V2WMo2 [R-3m], (10-11) surface, 10.8 Å film by SCAN+rVV10 (remark: doubtful: it includes the strain energy of another functional's geometry) -> surface formation energy 3.69 J m⁻²
MnPdS2(11-20) surface [R-3m, rhombohedral], 7.8 Å thick film by MACE-MPA-0 (machine-learned potential) -> surface formation energy 0.64 J m⁻²
Rb2Cd2SSe2 [C2/m], (110) surface, 8.1 Å film by r2SCAN meta-GGA -> surface formation energy 0.32 J m⁻²
In4GaAs3Sb2 [Cm], (010) surface, 8.7 Å film by HSE06 hybrid DFT (remark: doubtful: it includes the strain energy of another functional's geometry) -> surface formation energy 0.44 J m⁻²
Sc3RhNi2 [P4/mmm], (110) surface, 8.9 Å film by DFT-LDA (remark: doubtful: it includes the strain energy of another functional's geometry) -> surface formation energy 1.78 J m⁻²
ordered Mg0.5Cd0.25Hg0.25Se(11-20) surface [P3m1, trigonal], 8.6 Å thick film by HSE06 hybrid DFT -> surface formation energy 0.31 J m⁻²
PdGa3(1 0 0) surface [Cmcm, orthorhombic], 8.5 Å thick film by r2SCAN meta-GGA -> surface formation energy 0.89 J m⁻²
Al3B2P4As(0 1 0) surface [Cm, monoclinic], 5.3 Å thick film by PET-MAD-S 1.6 (machine-learned potential) -> surface formation energy 0.99 J m⁻²
Ca2La3Ir2(1 1 0) surface [C2/m, monoclinic], 7.5 Å thick film by vdW-DF2 (remark: doubtful: it includes the strain energy of another functional's geometry) -> surface formation energy 0.91 J m⁻²
AgCu2Al2 [P4/mbm], (100) surface, 7.1 Å film by GGA-PBEsol -> surface formation energy 1.28 J m⁻²
Y2Ni3Cu [P63/mmc], (10-10) surface, 13.2 Å film by PET-OMat-S (machine-learned potential) -> surface formation energy 1.20 J m⁻²
ZrNbMn2(1 1 0) surface [Fm-3m, cubic], 6.5 Å thick film by SevenNet-l3i5 (machine-learned potential) -> surface formation energy 1.62 J m⁻²
Na5HCl4(1 0 0) surface [I4/mmm, tetragonal], 5.9 Å thick film by HSE06 hybrid DFT -> surface formation energy 0.34 J m⁻²
Sr2SiO4(0 0 1) surface [Fddd, orthorhombic], 9.7 Å thick film by SevenNet-l3i5 (machine-learned potential) -> surface formation energy 0.69 J m⁻²
Ta3W2Mo3(0 1 0) surface [Immm, orthorhombic], 11.2 Å thick film by GGA-PBEsol -> surface formation energy 3.18 J m⁻²
ZrNiCuSi2(1 0 0) surface [I-4m2, tetragonal], 3.7 Å thick film by HSE06 hybrid DFT (remark: doubtful: it includes the strain energy of another functional's geometry) -> surface formation energy 2.11 J m⁻²